{"compound": "free-standing graphene with a Stone-Wales defect and one Br atom", "system": "atom at the site where it lands", "method": "r²SCAN+rVV10", "remark": "within the noise", "harmonic wavenumber ν̃ of the 2nd highest guest mode (rigid membrane) [cm⁻¹]": 62, "harmonic vib. freq. of the guest (3rd highest, fixed host) [cm⁻¹]": 59}